First-principles data

Within r2SCAN+rVV10, H2O adsorbed on bare α-quartz SiO2(0001), closed by siloxane bridges (coverage 0.70 per nm², intact) is found to have a nearest nonbonded approach of adsorbate H to surface O of 2.43 Å and a largest change in d(O–H) from the free to the adsorbed molecule of 0.002 Å.
Within r2SCAN+rVV10, V(NEtMe)4 adsorbed on hydroxylated α-Al2O3(0001), with 15.3 bridging OH per nm² (coverage 0.73 per nm², intact) is found to have a nearest nonbonded approach of adsorbate H to surface O of 2.39 Å and a largest change in d(V–N) from the free to the adsorbed molecule of 0.016 Å.